First-principles data

Formula; Space group; System; Theory; Result
In3S4; Fd-3m; -; r2SCAN; "lowest principal value of ρe-ph at 300 K from the r2SCAN functional 145.25 μΩ cm; r2SCAN electrical resistivity anisotropy ratio (max/min) 1.00; electrical resistivity due to phonon scattering at 77 K, calculated with Ziman's formula and the r2SCAN functional 27.90 μΩ cm; temperature coefficient of resistivity (TCR) due to electron-phonon scattering at 300 K, calculated with r2SCAN 0.352 % per K; Drude momentum relaxation time at T = 300 K calculated with r²SCAN 2.7 fs; ħω_p (r²SCAN) 3.55 eV"
LiPtAsO5; P-1; -; HSE06; calculated bandgap 3.71 eV
K2PtH4; P4/mmm, #123; carriers: electrons; PBEsol, with the gap widened to HSE06's; "high-frequency dielectric constant with the band gap corrected to the HSE06 value 3.2; static dielectric constant with the band gap corrected to the HSE06 value 6.7"
Sr2Sn (112) surface; Pnma, #62; -; r²SCAN+rVV10; surface energy per unit area 0.74 J/m2